formula & symmetry & system & method & remark & result \\
\hline
HfTi2C3 & P3m1 & - & r2SCAN & - & heat of formation -0.80 eV atom⁻¹ \\
1T-tin(IV) selenide & - & - & LDA & - & lowest zone-center optical phonon frequency (negative if imaginary) 128.8 1/cm \\
Cu2MgSnS4 & I-42m & - & r2SCAN & doubtful & static εr 10.0 \\
Cu2SnCl6 & R3 & biaxially strained by -1.5% in the (0001) plane & HSE06+D3(BJ) & without LO-TO splitting & maximum zone-center phonon frequency (no LO-TO splitting) 316 1/cm \\